{"formula": "Cs2RbIrO4", "sg": "I-4m2", "case": "193Ir Mössbauer parameters", "xc": "DFT (r2SCAN)", "iridium isomer shift referenced to metallic iridium [mm/s]": 2.77}
{"formula": "Ca2Ir", "sg": "C2/m", "case": "193Ir Mössbauer parameters", "xc": "DFT (r2SCAN)", "iridium isomer shift referenced to metallic iridium [mm/s]": 1.89}
{"formula": "MgIrIn4", "sg": "Pmma", "case": "193Ir Mössbauer parameters", "xc": "DFT (r2SCAN)", "iridium isomer shift referenced to metallic iridium [mm/s]": -0.45}
{"formula": "Sc3IrC4", "sg": "C2/m", "case": "193Ir Mössbauer parameters", "xc": "DFT (r2SCAN)", "iridium isomer shift referenced to metallic iridium [mm/s]": 0.30}